Simulation summary

the gas-phase reaction Cd(OEt)2 → Cd(OH)(OEt) + C2H4 by r2SCAN-D4//PBE0-D3(BJ) (remark: not checked against measurements) => ΔH(298 K) of reaction 60.3 kJ/mol
homogeneous gas-phase protolytic reaction between WF6 and CH3OH producing W(CH3O)F5 and HF by ωB97M-V//ωB97X-D3(BJ) (remark: this method missed its lab check on transition metals' reaction enthalpies) => molar reaction enthalpy ΔrH at T = 298 K -15.7 kJ/mol, reaction free energy ΔG at 100 °C and 1 bar -17.5 kJ/mol, reaction free energy ΔG at 200 °C and 1 bar -17.4 kJ/mol, reaction free energy ΔG at 300 °C and 1 bar -17.3 kJ/mol, reaction free energy ΔG at 400 °C and 1 bar -17.3 kJ/mol
the gas-phase reaction cyclo[C(CH3)CH2CH2CH2CH] → cyclo[C(CH3)CH2CH2CHCH] + H by r2SCAN+rVV10//PBE0-D3(BJ) (remark: not checked against measurements) => enthalpy change for the reaction at 298 K 321.7 kJ/mol
the gas-phase reaction Al(CH3CH(CH3)O)(CH3)2 + cyclo[NHSiH2NHSiH2] → Al(cyclo[NSiH2NHSiH2])(CH3)2 + CH3CH(CH3)OH, second reactant: a molecular model of a silazane ring of two Si; surface modeled: silicon nitride by ωB97M-V//ωB97X-D3(BJ) (remark: not checked against measurements; a structure keeps a stray imaginary mode) => molar reaction enthalpy ΔrH at T = 298 K 24.3 kJ/mol, reaction free energy ΔG at 100 °C and 1 bar 25.7 kJ/mol, reaction free energy ΔG at 200 °C and 1 bar 26.2 kJ/mol, reaction free energy ΔG at 300 °C and 1 bar 26.7 kJ/mol, reaction free energy ΔG at 400 °C and 1 bar 27.3 kJ/mol
gas-phase reaction CH3CH(CH3)NCHCHNC(CH2)CH3 → CH3CHNCHCHNC(CH2)CH3 + CH3 by ωB97M-V//PBE0-D3(BJ) => enthalpy change for the reaction at 298 K 295.9 kJ/mol
the gas-phase protolysis Ni(CH2CHCH2)Cp + N2H4 → Ni(CH2CHCH2)(NH2NH) + CpH by PBE0-D3(BJ)//ωB97X-D3(BJ) (remark: the same calculation in ωB97M-V missed its lab check on transition metals' reaction enthalpies) => molar reaction enthalpy ΔrH at T = 298 K 79.2 kJ/mol
gas-phase reaction OCHCHCO → OCCHCO + H by r2SCAN-D4//PBE0-D3(BJ) (remark: not checked against measurements) => enthalpy change for the reaction at 298 K 348.2 kJ/mol
gas-phase addition of BCl3 to MoO2Br2 to form MoO(BCl2O)Br2Cl by PW6B95-D3(BJ)//ωB97X-D3(BJ) (remark: not checked against measurements) => molar reaction enthalpy ΔrH at T = 298 K -49.3 kJ/mol
the gas-phase reaction SiCl3OCH(CH2N(CH3)2)(CH3) → CH3N(CH3)CH2C(CH3)O + SiHCl3 by PBE0-D3(BJ) (remark: not checked against measurements) => enthalpy change for the reaction at 298 K 176.1 kJ/mol, reaction entropy at 298 K and 1 bar 196 J/(mol K)
the gas-phase reaction Al(N(CH3)2)2(hfac) → AlH(N(CH3)2)(hfac) + CH3NCH2, hfac: hexafluoroacetylacetonate by r2SCAN-D4//PBE0-D3(BJ) (remark: not checked against measurements) => enthalpy change for the reaction at 298 K 171.7 kJ/mol
gas-phase reaction CpH → Cp + H by r2SCAN-D4//PBE0-D3(BJ) => enthalpy change for the reaction at 298 K 325.0 kJ/mol
gas-phase protolysis Co(tmeda)Cl2 + HI → Co(tmeda)ClI + HCl, tmeda: tetramethylethylenediamine by PW6B95-D3(BJ)//ωB97X-D3(BJ) (remark: the same calculation in ωB97M-V missed its lab check on transition metals' reaction enthalpies) => molar reaction enthalpy ΔrH at T = 298 K -15.8 kJ/mol
gas-phase reaction GeH3(vinyl) → GeH2 + C2H4 by ωB97M-V//PBE0-D3(BJ) (remark: not checked against measurements) => ΔH(298 K) of reaction 129.8 kJ/mol, free energy change ΔG for the reaction at 298 K, 1 bar 88 kJ/mol, free energy change ΔG for the reaction at 500 K, 1 bar 60 kJ/mol, free energy change ΔG for the reaction at 700 K, 1 bar 33 kJ/mol
gas-phase reaction Ga(OiPr) → GaH + Me2CO by PBE0-D3(BJ) (remark: not checked against measurements) => ΔH(298 K) of reaction 182.3 kJ/mol, reaction entropy at 298 K and 1 bar 143 J/(mol K)
the gas-phase reaction SiMe3(NEt2) + NH3 → SiMe3(NH2) + HNEt2 by r2SCAN-D4//PBE0-D3(BJ) (remark: not checked against measurements) => ΔH(298 K) of reaction -5.6 kJ/mol
homogeneous gas-phase protolytic reaction between Ga(CH3)3 and H2O2 producing Ga(CH3)2(OOH) and CH4 by PBE0-D3(BJ)//ωB97X-D3(BJ) => molar reaction enthalpy ΔrH at T = 298 K -89.7 kJ/mol